compound	system	functional	remark	result
reaction Co(acac)3* → Co(CH3C(O)CHC(CH2)O)(acac)2* + H* on Si-terminated CoSi2(111) precovered with 4.0 I per nm²	1.49 nm² cell, acac: acetylacetonate	optB88-vdW//rev-vdW-DF2	the same calculation in rev-vdW-DF2 missed its lab check on clean surfaces' barriers	Ea from the adsorbed reactant 1.68 eV; transition-state energy referenced to the vapor-phase reactant 0.35 eV
bond cleavage in adsorbed SiCl₂F yielding SiClF* + Cl* on the Mo/Si termination of tetragonal MoSi₂(110)	-	optB88-vdW//rev-vdW-DF2	the same calculation in rev-vdW-DF2 missed its lab check	Ea from the adsorbed reactant 0.02 eV